[HSE06+D3] strontium fluorochloride (R-3m, No. 166): E_f = -3.43 eV/atom
[DFT-r2SCAN] Y2OS2 (P2_1/c, No. 14): net magnetic moment μ = 0.00 μB/atom
[r²SCAN+U] LiMn5O10 (Cm): V/N = 11.8 Å³ per atom
[r²SCAN+rVV10] cesium chromium triiodide (Pbcn, No. 60): maximum local magnetic moment = 3.67 Bohr magnetons, J_s = 0.00 T, lowest energy among non-FM spin configurations, referenced to FM = -9 meV per magnetic atom; vs experiment: ordered moment = 3.16 μB (β, for Cr, 1.2 K, neutron diffraction)
[DFT-PBE] Pt2K (Fd-3m, No. 227): net magnetic moment μ = 0.00 μB/atom
[the Bethe-Salpeter equation (on r²SCAN's bands)] lithium strontium vanadate (P2_1/c, No. 14): BSE binding energy of the lowest singlet exciton = 2.455 eV, splitting between the lowest singlet and the lowest bright exciton = 466 meV, E(first non-dark singlet) − E(S_1) = 8 meV, singlet–triplet energy gap ΔE_ST = 367.1 meV
[DFT-HSE06] antimony trioxide (P2_1/c, No. 14): calculated E_gap = 3.63 eV; vs experiment: Sb2O3 (phase not stated): band gap = 4.2 eV
[DFT-r2SCAN] Ga6Fe6Ti (Immm, No. 71): theoretical density = 7.48 g cm⁻³, decomposition energy ΔE_d (compound minus competing phases) = -6 meV/atom, cohesive energy = 4.04 eV/atom, density of states at the Fermi level = 0.42 per eV per atom